Computed values

- Hf3Si2 in P4/mbm, (211) surface: DFT (PBEsol) work function 3.94 eV
- Zn₂IrY in Cmcm, (170) surface plane: r2SCAN meta-GGA work function 3.49 eV
- InTe in Fm-3m, (311) surface: r²SCAN+rVV10 work function 4.48 eV
- Hf5CuPb3 in P63/mcm, (0001) surface: r2SCAN meta-GGA work function 3.59 eV
- AuSc₂ in Pnma, (001) surface plane: r2SCAN meta-GGA work function 3.02 eV
- HfTm₄N₅ in I4/m, (310) surface plane: r2SCAN meta-GGA work function 1.86 eV
- NiCaGe₂ in Cmcm, (131) surface plane, no spin: r2SCAN meta-GGA work function 3.98 eV
- Cu₂Ni₃Tb in P6/mmm, (213̄0) surface plane, no spin: r2SCAN meta-GGA work function 3.79 eV
- Sn₃CuNb₅ in P6₃/mcm, (112̄2) surface plane: r²SCAN+rVV10 work function 4.34 eV
- Ta in Im-3m, (310) surface: r2SCAN meta-GGA work function 3.84 eV; vs experiment: Ta (Im-3m): work function 4.2 eV (approximate value)
- CoMgGe₂ in Cmcm, (001) surface plane, no spin: r2SCAN meta-GGA work function 4.13 eV
- Co2AuTe4 in Fd-3m, (111) surface, no spin: r²SCAN+rVV10 work function 4.54 eV